Formula  System  Functional  Remark  Result
N_O in low-density a-InGaZnO₄ (4.75 g/cm³)  site: O, original neighbors: Ga 1.84 Å, Ga 2.02 Å, In 2.25 Å, Zn 2.35 Å  r²SCAN  a learned potential made the glass; not checked against measurements, and a related check on crystals missed; one site in one model  reaction energy Er for occupying the vacant O site from ½N₂ (charge state going from 0 to -1, electron chemical potential at the CBM, negative if downhill) -0.27 eV
abstraction reaction AlF₃ + H → AlF₂ + HF in the gas phase  -  CCSD(T)//ωB97X-D3(BJ)  the same calculation in ωB97M-V missed its lab check on activation energies; the saddle lies below the separated products  ΔH‡(298 K) relative to separated reactants on the doublet surface 82.3 kJ mol⁻¹
bare W(110) surface  reaction Zr(NMe2)4 → C8H23N4Zr* + H* (by C-H scission; Zr(NMe2)4 = tetrakis(dimethylamido)zirconium) at a full inhibitor layer of acetic acid (bound by AcOH → C2H3O2* + ½ H2; 7.4 per nm²), less one molecule per cell,, surface cell area 1.48 nm²  rev-vdW-DF2//r²SCAN+rVV10  not checked against measurements; a product has no bond to the surface, and might desorb  energy of the adsorbed products relative to the separated reactants 0.69 eV
anatase TiO₂:La,Mo (2 La and 1 Mo at Ti sites, 8-formula-unit cell)  space group P1, fully optimized lattice, most stable atomic arrangement found  LDA  not checked against measurements; the anatase cell is probably only metastable; the anatase cell is partly reconstructed  theoretical Eg 2.24 eV